Calculated properties

Within r2SCAN, a near-interface Ge vacancy in SiO2/Si0.5Ge0.5(001) (Si0.5Ge0.5 pseudomorphic to Si) (9.0 Å deep in Si0.5Ge0.5 from interface 2, site coordinated by 2 Ge and 2 Si) (remark: one site in one model; a nearby site is lower; a lower state of another sort isn't counted; the same calculation in HSE06 missed its lab check) is found to have a Hubbard U of the defect level, U_eff, with q = +1 as the middle charge state of 0.31 eV. Within detailed balance with unit sticking on optB88-vdW//rev-vdW-DF2, AlF2I adsorbed on Al-terminated Ni2Al3(10-11) (remark: the same calculation in rev-vdW-DF2 missed its lab check on binding energies) is found to have a log10(k_des/s⁻¹) at 200 °C of -11.9, a log10(k_des/s⁻¹) at 300 °C of -6.9 and a log10(k_des/s⁻¹) at 400 °C of -3.4. Within r2SCAN, an In atom (bonded to 6 O; to 5 O without the defect; 3.18 Å from the defect) at interstitial H (charge -1; as H on metal; nearest metals In at 1.9 Å, In at 1.9 Å, In at 2.4 Å, In at 3.1 Å and In at 3.2 Å) in amorphous InGaO_x (In/Ga = 3/1) (remark: such values missed their lab check, which had only other elements; a learned potential made the glass; usually not the lowest form at this charge) is found to have a QCC C_Q for In-115 of -264 MHz and an EFG tensor asymmetry of 0.49. Within binary-encounter-Bethe (BEB) theory on G0W0 levels//ωB97X-D3(BJ), gaseous CuCl(CNMe) (name: chloro(methyl isocyanide)copper) (remark: not checked against measurements) is found to have a Maxwellian electron-impact ionization rate coefficient at T_e = 2 eV of 4.1e-16 m³/s, a Maxwellian electron-impact ionization rate coefficient at T_e = 3 eV of 2.9e-15 m³/s, a Maxwellian electron-impact ionization rate coefficient at T_e = 5 eV of 1.7e-14 m³/s and a Maxwellian electron-impact ionization rate coefficient at T_e = 10 eV of 8.5e-14 m³/s. Within optB88-vdW//rev-vdW-DF2, the reaction Co(iPr-dad)2* → Co(CH3CH(CH3)NCHCNCH(CH3)CH3)(iPr-dad)* + H* on Co/Si-terminated CoSi(100) precovered with 2.6 CH3 per nm² (1.56 nm² cell, iPr-dad: 1,4-diisopropyl-1,4-diazabutadiene) (remark: the same calculation in rev-vdW-DF2 missed its lab check on clean surfaces' barriers; any barrier to entering the layer is left out) is found to have an E_TS − E(gas-phase reactant) of -1.27 eV. interstitial In in amorphous Ti35Al15N50 (optimized from starting points in the largest free-volume pockets, avg. over sites) was studied in RPBE on r2SCAN geometries (remark: not checked against measurements; a learned potential made the glass), where its solution energy relative to bulk In equals 2.53 eV. A Si atom (in SiH; bonded to H, and to 4 Ta of the surface) of reacted SiH2I2 (split into SiH (on Ta), H (on Ta) and 2 × I (on Ta)) on bare Ta(110) slab (at a coverage of 0.81/nm²) was studied in r2SCAN ΔSCF on r2SCAN+rVV10 geometries (remark: its lab check passed, but had no case like this; other products may be lower), where its binding energy of the Si 2p3/2 photoemission line (zero at the Fermi level, calibrated using one measured line) equals 98.23 eV. A Ga atom (bonded to 4 O at 1.81 to 1.89 Å) in amorphous InGaO_x (In/Ga = 1/1) (pristine, quenched model 7) was studied in r2SCAN with semicore states (remark: such values missed their lab check; a learned potential made the glass), where its ⁷¹Ga QCC (C_Q) equals 19.4 MHz. Within one-shot HSE06 on r2SCAN+rVV10 orbitals and geometries, a Pbcn ZrO2 (010) slab in vacuum (6 cation layers) (indexed with a = 5.0 Å, b = 5.6 Å, c = 5.2 Å, coverage of 1 H2O per 26 Å² on each surface) (remark: not checked against measurements; the Pbcn crystal isn't quite a minimum; the bare film is only metastable; it may have no barrier to the lower form; sensitive to the arrangement of H; only metastable) is found to have a change in ionization potential relative to the bare film (from the bulk VBM, averaged over both surfaces) of 2.38 eV. the reaction Ir(acac)(CO)2* → Ir(CO)2* + acac* on Ir(211) precovered with 7.7 CO per nm² (1.82 nm² cell, acac: acetylacetonate) was studied in r2SCAN+rVV10//rev-vdW-DF2 (remark: the same calculation in rev-vdW-DF2 missed its lab check on clean surfaces' barriers), where its E_TS − E(gas-phase reactant) equals -2.49 eV and its change in transition-state energy from the clean surface, with both energies relative to the gas equals 2.50 eV. Within RPBE//r2SCAN+rVV10, the reaction O-H* + (O)2Ta(NMe2)3* → (O)3Ta(NMe2)2* + HNMe2 (later ligand exchange; following O-H* + Ta(NMe2)5 → O-Ta(NMe2)4* + HNMe2 and then O-H* + O-Ta(NMe2)4* → (O)2Ta(NMe2)3* + HNMe2; the grafted Ta is bonded to two O and one OH of the surface) on hydroxylated α-Al2O3(0001) slab carrying 15.3 bridging OH groups per square nanometre (computational cell spanning 1.37 nm^2) (remark: r2SCAN+rVV10 missed its lab check on barriers; the path ends above the lowest product, and the step's own rise may be far lower) is found to have a largest energy rise from any state to any later state along the reaction coordinate, including product desorption of 0.56 eV. The band of the O-H stretch of OH bonded to Hf (the 3rd highest in wavenumber of 3 such; one mode per cell) at the reacting site after the step O-Hf(NEtMe)(OH)2* + H2O → O-Hf(OH)3* + HNEtMe (earlier: Hf(NEtMe)4 binds at O-H and loses NEtMe as HNEtMe, then H2O replaces the grafted group's NEtMe with OH, releasing HNEtMe (twice)) on α-cristobalite SiO2(101) with 4.9 single silanols per nm² (1.6 nm² cell) was studied in PBEsol (remark: not checked against measurements; the product may have lower forms; rough, from few k-points), where its sum of the two in-plane components of the infrared intensity per cell equals 45 km/mol.